First-principles data

According to DD-PBE0 + transition-state theory with r²SCAN prefactors, O_i in a-In-Ga-Zn-O (In:Ga:Zn = 1:3:6) (averaged over sites) (remark: a learned potential made the glass; not checked against measurements; it may sooner change its charge at most sites; a lower hop is often missed) has a log10 of the per-second rate at which the O–O bond moves to another pair of O by its lowest-barrier path, charge state 0, at 100 °C of -7.6, a log10 of the per-second rate at which the O–O bond moves to another pair of O by its lowest-barrier path, charge state 0, at 250 °C of -1.7 and a log10 of the per-second rate at which the O–O bond moves to another pair of O by its lowest-barrier path, charge state 0, at 400 °C of 1.5.
According to HSE06 + transition-state theory with r²SCAN prefactors, interstitial H in amorphous In-Ga-Mg oxide (In:Ga:Mg = 1:1:1) (mean over sites) (remark: a learned potential made the glass; not checked against measurements) has a log10 of the proton hop rate (s⁻¹) to another O, lowest-barrier hop, charge state +1, 100 °C of 4.4, a log10 of the proton hop rate (s⁻¹) to another O, lowest-barrier hop, charge state +1, 250 °C of 6.8 and a log10 of the proton hop rate (s⁻¹) to another O, lowest-barrier hop, charge state +1, 400 °C of 8.2.
At the HSE06 + transition-state theory with r²SCAN prefactors level, low-density a-InGaZnO<sub>4</sub> containing one V_O, ρ = 4.75 g cm⁻³ (averaged over sites) (remark: a learned potential made the glass; not checked against measurements) shows a log₁₀ Γ<sub>v</sub> (Γ<sub>v</sub> in s⁻¹), minimum-barrier vacancy hop, charge +2, T = 100 °C of 2.8, a log₁₀ Γ<sub>v</sub> (Γ<sub>v</sub> in s⁻¹), minimum-barrier vacancy hop, charge +2, T = 250 °C of 5.7 and a log₁₀ Γ<sub>v</sub> (Γ<sub>v</sub> in s⁻¹), minimum-barrier vacancy hop, charge +2, T = 400 °C of 7.2.
At the HISS + transition-state theory with r²SCAN prefactors level, an O vacancy holding one H in amorphous In-Sn oxide (In:Sn = 9:1) (averaged over sites) (remark: a learned potential made the glass; not checked against measurements; in r2SCAN it would probably ionise first at most sites) shows a log10 k<sub>hop</sub>(100 °C) in s⁻¹, minimum-E<sub>a</sub> transfer of H from a metal cation to a lattice oxygen giving OH, charge state +1 of -7.4, a log10 k<sub>hop</sub>(250 °C) in s⁻¹, minimum-E<sub>a</sub> transfer of H from a metal cation to a lattice oxygen giving OH, charge state +1 of -1.6 and a log10 k<sub>hop</sub>(400 °C) in s⁻¹, minimum-E<sub>a</sub> transfer of H from a metal cation to a lattice oxygen giving OH, charge state +1 of 1.7.
According to HISS + transition-state theory with r²SCAN prefactors, (N<sub>2</sub>)_i in a-InGaO (In:Ga = 1:1) (averaged over sites bordering voids) (remark: a learned potential made the glass; not checked against measurements; a lower hop is often missed; one hop doesn't show how mobile it is) has a log10(Γ/s⁻¹) for N<sub>2</sub> site-to-site hopping via the lowest barrier, q = 0, T = 100 °C of -16.6, a log10(Γ/s⁻¹) for N<sub>2</sub> site-to-site hopping via the lowest barrier, q = 0, T = 250 °C of -8.2 and a log10(Γ/s⁻¹) for N<sub>2</sub> site-to-site hopping via the lowest barrier, q = 0, T = 400 °C of -3.6.